{"formula": "GeAsSe", "sg": "Pnna", "case": "F on Se's site", "xc": "r2SCAN+rVV10", "nearest-neighbour distance d_NN of F (neighbour: Ge), charge +1 [Å]": 1.93, "off-centre displacement of the F atom at charge +1 [Å]": 0.80, "nearest-neighbour distance d_NN of F (neighbour: Ge), charge 0 [Å]": 1.84, "off-centre displacement of the F atom at charge 0 [Å]": 0.81, "nearest-neighbour distance d_NN of F (neighbour: Ge), charge -1 [Å]": 1.86, "off-centre displacement of the F atom at charge -1 [Å]": 1.06}